First-principles data

- diffusion of H through the fcc Rh lattice: DFT (r2SCAN) (remark: this method missed its lab check) excess energy of H on a substitutional site over the most favorable H configuration there 1.33 eV, relative energy of interstitial H, referenced to the most stable H state there 0.00 eV